{"formula": "rhombohedral PaLi2SbO6", "sg": "No. 148", "xc": "r2SCAN shifted to the HSE06 gap", "long-wavelength index of refraction": 1.92, "ion-clamped dielectric constant": 3.68, "real part of the complex refractive index at 589 nm": 1.95, "optical birefringence (λ → ∞)": 0.060, "birefringence Δn at 589 nm": 0.064, "Abbe no.": 41}
{"formula": "SrScZn2Ga2", "sg": "P-3m1", "xc": "r²SCAN", "number of electrons in occupied 3d states per Sc atom": 2.1, "occupied Sc 3d band center relative to the Fermi level [eV]": -2.11, "number of electrons in occupied 3d states per Zn atom": 9.9, "occupied Zn 3d band center relative to the Fermi level [eV]": -7.63, "number of electrons in occupied 4s states per Ga atom": 1.5, "occupied Ga 4s band center relative to the Fermi level [eV]": -6.65}
{"formula": "Rb3LaBi2Te6", "sg": "C2/m", "xc": "r2SCAN+rVV10", "average volume per atom [Å³/atom]": 39}
{"formula": "monoclinic VUNaO6", "sg": "No. 14", "xc": "r²SCAN", "number of electrons in occupied 6d states per U atom": 1.7, "band center ε_6d − E_VBM of occupied U states [eV]": -3.38, "number of electrons in occupied 5f states per U atom": 2.6, "band center ε_5f − E_VBM of occupied U states [eV]": -1.80, "number of electrons in occupied 3d states per V atom": 2.9, "band center ε_3d − E_VBM of occupied V states [eV]": -3.38}
{"formula": "Fr2Ag2ZrSe4", "sg": "C222", "xc": "r2SCAN+rVV10", "NN Zr–Se separation [angstrom]": 2.55, "NN Ag–Se separation [angstrom]": 2.68, "NN Fr–Se separation [angstrom]": 3.73}
{"formula": "orthorhombic PtNiCo14", "sg": "No. 38", "xc": "r²SCAN", "Ni magnetic moment [μ_B]": 0.77, "Pt magnetic moment [μ_B]": 0.39}
{"formula": "orthorhombic Mn2LaC3", "sg": "No. 63", "xc": "r²SCAN", "magnetization M [μB per atom]": 0.0}
{"formula": "monoclinic GaAuSr2P", "sg": "No. 11", "xc": "r2SCAN+rVV10", "imaginary part of the interband dielectric function at 0.5 eV": 15, "imaginary part of the interband dielectric function at 0.75 eV": 13, "imaginary part of the interband dielectric function at 1 eV": 10, "imaginary part of the interband dielectric function at 1.25 eV": 8.6, "imaginary part of the interband dielectric function at 1.5 eV": 8.0, "imaginary part of the interband dielectric function at 2 eV": 6.3}
{"formula": "Mg6ZnIn", "sg": "P-6m2", "xc": "r²SCAN", "interstitial electron count per f.u.": 0.17}
{"formula": "triclinic Fe4CoBi5O15", "sg": "No. 1", "xc": "r2SCAN+U", "Bader volume averaged over Bi sites [Å3]": 19.1, "Bader volume averaged over Co sites [Å3]": 8.9, "Bader volume averaged over Fe sites [Å3]": 8.5, "Bader volume averaged over O sites [Å3]": 13.3}
{"formula": "monoclinic PaIn2KCl8", "sg": "No. 10", "xc": "r2SCAN+rVV10 shifted to the HSE06 gap", "calculated energy difference ΔE (absorption onset minus band gap) [eV]": 0.25, "photon energy at which the direct absorption coefficient reaches 10 μm⁻¹ [eV]": 2.21, "direct optical absorption coefficient α at λ = 589 nm [per μm]": 1.9, "ideal solar conversion efficiency of a 0.5 micron thick PV cell without phonon-assisted absorption [%]": 17.8}
{"formula": "RbCdUBr6", "sg": "P-31c", "xc": "r2SCAN+U", "EFG Vzz (Br) [×10²¹ V/m²]": -11.8, "Br-site field-gradient asymmetry parameter": 0.84, "Br NQCC (absolute value) [MHz]": 87.9, "highest nuclear quadrupole resonance frequency of bromine [MHz]": 48.9}